Computed values

gas-phase dissociation SnH3Ph → SnH3 + Ph by B2GP-PLYP-D3(BJ)//ωB97X-D3(BJ) (remark: not checked against measurements) -> bond dissociation energy (BDE) at 0 K 3.39 eV
CO adsorbed on Si-terminated Mo5Si3(110) by detailed balance with unit sticking on r2SCAN+rVV10//rev-vdW-DF2 (remark: the same calculation in rev-vdW-DF2 missed its lab check on binding energies) -> log10 of the desorption rate constant in s⁻¹ at 200 °C -1.8, log10 of the desorption rate constant in s⁻¹ at 300 °C 1.2, log10 of the desorption rate constant in s⁻¹ at 400 °C 3.3
gas-phase ion-pair formation e⁻ + MoCpH(CO)2 → MoH(CO)2⁺ + Cp⁻ + e⁻ by PBE0-D3(BJ)//ωB97X-D3(BJ) (remark: not checked against measurements; a ground state's spin is unsure) -> 0 K thermochemical limit for the reaction 10.02 eV
m-HfO<sub>2</sub>(-111) fluorinated to 18.3 F per nm², reaction HfH* + F* + H2(g) → HfH2* + HF(g) at a top Hf atom (originally bonded to already come out onto the surface, 6.3 Å from its site, and has 6 F), in a rebuilt form of the surface, 1.31 nm² cell by HSE06-D3(BJ)//r2SCAN+rVV10 (remark: not checked against measurements; the surface has many rebuilt forms, and lower ones may exist; the surface is metastable, as it has a lower form) -> reaction energy of the ligand uptake step 1.87 eV
a-InGaZnO (In:Ga:Zn = 4:1:1), O atom (bonded to 3 In and 1 Zn; 3.22 Å from the defect) at an O vacancy holding one H (charge +1; as H on metal; the missing O was bonded to 2 In, 1 Ga and 1 Zn; nearest metals In at 2.1 Å, Ga at 2.1 Å, In at 2.2 Å, Zn at 2.4 Å and Zn at 3.4 Å) by r²SCAN (remark: not checked against measurements; a learned potential made the glass; without the cell's charged background, about 0.2 eV higher per unit of positive charge; with the core hole its sign may differ) -> initial-state O 1s binding energy relative to the average for oxygen in the defect-free film 0.30 eV, initial-state O 1s core-level shift (CLS) from the same atom's binding energy in the pristine structure -0.13 eV
InGaZnO<sub>4</sub> in No. 10, complex formed by a F interstitial defect and a F interstitial defect, Ga and Zn ordered in rows, charge 0, on the O site with 2 Ga at 1.89 to 1.90 Å and 2 Zn at 1.99 to 2.34 Å, atom: F with 1 Ga at 1.90 Å, 2 Zn at 1.93 to 2.38 Å and 1 F at 2.42 Å, part of the defect by r2SCAN ΔSCF (remark: such values missed their lab check, which had only other elements) -> F 1s core-level shift with respect to F_O in the +1 charge state -1.06 eV, initial-state contribution to the F 1s core-level shift relative to substitutional F on the O site in charge state +1 -1.45 eV, F 1s XPS shift due to final-state effects (referenced to fluorine substituting for oxygen in the +1 charge state) 0.39 eV
Si(100)-(2×1), with one Cl on each dimer atom, etch step (*Si)2(*SiCl)Si• + CH3Cl(g) → (*Si)2(*SiCl)SiCl + CH3(g) (the dangling bond taking Cl from CH3Cl), 1.18 nm² cell by transition-state theory on rev-vdW-DF2//r2SCAN+rVV10 (remark: r2SCAN+rVV10 missed its lab check on barriers; semilocal DFT tends to lower or remove radicals' barriers) -> log10 of the rate in s⁻¹ at which a free site reacts over the barrier with the gas at 1 Torr, 25 °C 3.7, log10 of the rate in s⁻¹ at which a free site reacts over the barrier with the gas at 1 Torr, 250 °C 3.4, log10 of the rate in s⁻¹ at which a free site reacts over the barrier with the gas at 1 Torr, 600 °C 3.4, log10 k (k in s⁻¹) at 25 °C, starting from the adsorbed state 9.5, log10 k (k in s⁻¹) at 250 °C, starting from the adsorbed state 10.7, log10 k (k in s⁻¹) at 600 °C, starting from the adsorbed state 11.4
*Mo(N(CH<sub>3</sub>)<sub>2</sub>)2 → *Mo(N(CH<sub>3</sub>)<sub>2</sub>) + *N(CH<sub>3</sub>)<sub>2</sub> over Mo(321) by harmonic transition-state theory on RPBE//rev-vdW-DF2 -> log10 of the forward rate constant in s⁻¹ at 200 °C 8.6, log10 of the forward rate constant in s⁻¹ at 300 °C 9.3, log10 of the forward rate constant in s⁻¹ at 400 °C 9.8, log10 of the reverse rate coefficient in s⁻¹ per surface site at 300 °C, for unit coverages of the reacting species 2.2
aqueous [MoOCl2(OH)(H2O)2], distorted octahedral, doublet by B3LYP-D4/C-PCM with no outer waters -> distance from the most positive H to its bonded O atom 0.974 Å, zero-point vibrational energy (ZPVE) 178.0 kJ mol⁻¹, number of atoms coordinated to Mo 6
amorphous Al2O3 on amorphous In3GaZn2O8, Zn atom (bonded to 4 O at 1.92 to 2.07 Å; 0.8 Å into the amorphous In3GaZn2O8 from the interface) in a stack by r2SCAN ΔSCF on HSE06 geometries (remark: atoms' shifts narrowly missed their lab check; one small model of the interface) -> Zn 2p binding energy shift relative to the average inside the amorphous In<sub>3</sub>GaZn<sub>2</sub>O<sub>8</sub> 0.34 eV
β-Ga<sub>2</sub>O<sub>3</sub>, complex formed by N replacing O and a native Ga interstitial, charge +2, at a 3-fold site of O and a 4-fold site of Ga, C1 but nearly Cs symmetry, local vibrational mode: the only one, mainly a stretch of Ga-N by r²SCAN (remark: its lab check passed, but had no case like this) -> ν<sub>harm</sub> 858 cm⁻¹, ν̃_harm (¹⁴N → ¹⁵N at the defect's N) 837 cm⁻¹
interstitial B at the metastable form of the coincidence interface of Al-terminated θ-CuAl2(001) with N-terminated WC-type TaN(0001), one solute atom per 1.08 nm², matched at 3:15 surface cells, rotated by 15°, TaN strained by 0.1% and -3.7% by RPBE (remark: the same calculation in r2SCAN missed its lab check; an idealized interface, with no sites tried inside the TaN; the clean interface may be only metastable; a lower structure may exist; the fracture surfaces are metastable; the conductor would break within itself first) -> change in ideal work of separation per segregant atom, Rice-Wang thermodynamic model, segregant on the TaN fracture surface (negative if embrittling) -2.03 eV
F⁻ attack on a Si(OH)F<sub>2</sub>-OSiH<sub>3</sub> cluster representing SiO<sub>2</sub> with Si–O bond rupture in aqueous medium, 6 further explicit waters, etchant at 1 mol/L, associative path by PBE0-D3(BJ)/SMD//B3LYP-D4 (remark: this method missed its lab check) -> free energy of activation ΔG<sub>act</sub> (25 °C, max. rise from reactants or any prior minimum) 50.8 kJ mol⁻¹, log10 of the reaction rate per bond in 1/s from the Eyring equation at 25 °C with 1 M etchant 3.9
otherwise H-covered Ge(001)-2×1, reaction H2S(g) → SH* + H* (dissociative adsorption) at the two atoms of one dimer (bare Ge and bare Ge), 2.56 nm² cell by HSE06-D3(BJ)//r2SCAN+rVV10 (remark: r2SCAN+rVV10 missed its lab check on barriers) -> activation energy with respect to the adsorbed reactant 0.27 eV, apparent activation energy (TS relative to the separated reactants) -0.45 eV, reverse activation barrier E<sub>a</sub>(rev) 1.45 eV
gas-phase dissociative ionization e⁻ + HfPhCl3 → HfPhCl2 + Cl⁺ + 2 e⁻ by r2SCAN-D4//ωB97X-D3(BJ) (remark: not checked against measurements) -> 0 K thermochemical limit for the reaction 18.42 eV
Ir(111), with a quarter layer of O in fcc hollows (2×2), surface O atom (bonded to Ir, and to C and Al of the adsorbate; 0.9 Å above the adsorbate-free surface's top heavy atom) beside reacted AlMe2Cl (split into CH3AlCl (on Ir and O) and CH3 (on O)), coverage 0.98 per nm² by PBEsol ΔSCF on r2SCAN+rVV10 geometries (remark: its lab check passed, but had no case like this; other products may be lower) -> O 1s binding energy (referenced to the Fermi level, calibrated to one measured line) 531.35 eV